With PBEsol+D3(BJ), we obtain for SrLaAgS3 (space group C2/m) a hole effective mass m_h* harmonically averaged over directions of 0.476 m_0.

Calculations on AlGeSc (space group I4/mmm, no. 139) with WC yield a theoretical E_g of 0.00 eV.

With r²SCAN, we obtain for CdHfN2 (space group R-3m, no. 166) ((0001) biaxial strain, ε = -1.6%) a perpendicular strain ε_⊥ along the (0001) normal of 1.079 %.

Calculations on F3FrK2 (space group P-3m1, no. 164) (uniaxial strain ∥ [0001]: +2.4%) with HSE yield a lowest zone-centre optic mode frequency (negative when imaginary) of 46.43 cm⁻¹.